Within PBE, a neutral Ga vacancy in Al3GaP4 [P-43m] (32-atom cell) (remark: doubtful: the moment doesn't fit the electron count, so bands are partly filled on this k-mesh) is found to have a total spin magnetic moment of the cell of 1.889 Bohr magnetons and a maximum spin magnetic moment on a single atom of 0.170 Bohr magnetons.
The (001) facet of RuNiGe2 [P21/m] (film 12.6 angstroms in thickness) was studied in r2SCAN (remark: doubtful: it includes the strain energy of another functional's geometry), where its surface formation energy equals 1.66 J m⁻².
A neutral vacant Mo site (next to 4 S and 2 Se) in ordered MoS1.5Se0.5 [Pm] (36-atom supercell, referenced to the pure elements) was studied in LDA (remark: doubtful: it includes the strain energy of another functional's geometry), where its energy of formation equals 6.95 eV.
Within LDA, neutral antisite Mo on the W sublattice (site 1 of 2) in a sheet of W2MoS6 (27-atom supercell, referenced to the pure elements) is found to have an energy of formation of -0.18 eV.